DFT results

We ran r2SCAN+rVV10 on Al_4 cluster adsorbed on Ir(111) (lowest-energy non-flat-lying structure) and found that its d_min(Al-Al) in the cluster is 2.55 Å, its shortest distance to a surface Ir atom is 2.45 Å, its cluster-projected net spin moment, Hirshfeld scheme is 0.0 μ_B and its cluster adhesion energy referenced to the unrelaxed gas-phase cluster in its supported shape (positive means bound) is 11.94 eV. We ran r2SCAN+rVV10 on Al_3 cluster adsorbed on Pt(111) (minimum-energy surface-parallel geometry) (remark: the program warned about an electronic state) and found that its d_min(Al-Al) in the cluster is 2.84 Å, its shortest distance to a surface Pt atom is 2.40 Å, its cluster net charge from Bader analysis is 4.37 e, its cluster-projected net spin moment, Hirshfeld scheme is 0.0 μ_B and its cluster adhesion energy referenced to the unrelaxed gas-phase cluster in its supported shape (positive means bound) is 11.74 eV. We ran DFT (PBEsol) on a 4-atom aluminum cluster on the bare (001) face of β-Mo₂N (minimum-energy surface-parallel geometry) and found that its d_min(Al-Al) in the cluster is 2.90 Å, its shortest distance to a surface N atom is 1.93 Å, its cluster net charge from Bader analysis is 2.44 e, its cluster-projected net spin moment, Hirshfeld scheme is 0.0 μ_B and its cluster adhesion energy referenced to the unrelaxed gas-phase cluster in its supported shape (positive means bound) is 12.05 eV. When Al_5 cluster on monolayer MoS₂ (lowest-energy non-flat-lying structure) is calculated with r2SCAN+rVV10, the d_min(Al-Al) in the cluster is 2.61 Å, the shortest distance to a surface S atom is 2.45 Å, the cluster net charge from Bader analysis is 1.66 e, the cluster-projected net spin moment, Hirshfeld scheme is 0.4 μ_B and the cluster adhesion energy referenced to the unrelaxed gas-phase cluster in its supported shape (positive means bound) is 2.06 eV. We ran DFT (PBEsol) on Al_4 cluster adsorbed on Ti(0001) (minimum-energy surface-parallel geometry) (remark: the program warned about an electronic state; the slab's magnetism may be an artefact) and found that its d_min(Al-Al) in the cluster is 2.69 Å, its shortest distance to a surface Ti atom is 2.59 Å, its cluster-projected net spin moment, Hirshfeld scheme is 0.0 μ_B and its cluster adhesion energy referenced to the unrelaxed gas-phase cluster in its supported shape (positive means bound) is 10.84 eV. We ran r2SCAN+rVV10 on a 6-atom Al cluster on Ru(0001), with a full layer of H in fcc hollows (lowest-energy non-flat-lying structure) and found that its d_min(Al-Al) in the cluster is 2.44 Å, its shortest distance to a surface H atom is 1.91 Å, its cluster-projected net spin moment, Hirshfeld scheme is 0.0 μ_B and its cluster adhesion energy referenced to the unrelaxed gas-phase cluster in its supported shape (positive means bound) is 9.45 eV. When the clean m-HfO₂(-111) surface with an adsorbed Al_6 cluster (minimum-energy surface-parallel geometry) is calculated with r2SCAN+rVV10 (remark: the flat form isn't level), the d_min(Al-Al) in the cluster is 2.47 Å, the shortest distance to a surface O atom is 1.79 Å, the cluster-projected net spin moment, Hirshfeld scheme is 0.0 μ_B and the cluster adhesion energy referenced to the unrelaxed gas-phase cluster in its supported shape (positive means bound) is 6.57 eV. We ran r2SCAN+rVV10 on Al_2 cluster adsorbed on Cu(111) (minimum-energy surface-parallel geometry) and found that its d_min(Al-Al) in the cluster is 2.64 Å, its shortest distance to a surface Cu atom is 2.40 Å, its cluster net charge from Bader analysis is 1.52 e, its cluster-projected net spin moment, Hirshfeld scheme is 0.0 μ_B and its cluster adhesion energy referenced to the unrelaxed gas-phase cluster in its supported shape (positive means bound) is 5.34 eV. We ran r2SCAN+rVV10 on aluminum cluster containing 5 atoms on alpha-cristobalite SiO₂(101), single silanol density 4.9 per nm² (minimum-energy surface-parallel geometry) (remark: may include a change of the surface itself) and found that its d_min(Al-Al) in the cluster is 2.46 Å, its shortest distance to a surface O atom is 2.03 Å, its cluster-projected net spin moment, Hirshfeld scheme is 0.9 μ_B and its cluster adhesion energy referenced to the unrelaxed gas-phase cluster in its supported shape (positive means bound) is 1.20 eV. When Al_3 cluster on graphene (minimum-energy surface-parallel geometry) is calculated with r2SCAN+rVV10, the d_min(Al-Al) in the cluster is 2.65 Å, the shortest distance to a surface C atom is 2.50 Å, the cluster net charge from Bader analysis is 1.03 e, the cluster-projected net spin moment, Hirshfeld scheme is 0.2 μ_B and the cluster adhesion energy referenced to the unrelaxed gas-phase cluster in its supported shape (positive means bound) is 0.27 eV. When a supported Al_5 cluster on bare α-Al₂O₃(0001) (minimum-energy surface-parallel geometry) is calculated with r2SCAN+rVV10 (remark: the flat form isn't level), the d_min(Al-Al) in the cluster is 2.58 Å, the shortest distance to a surface O atom is 1.85 Å, the cluster-projected net spin moment, Hirshfeld scheme is 0.3 μ_B and the cluster adhesion energy referenced to the unrelaxed gas-phase cluster in its supported shape (positive means bound) is 7.84 eV.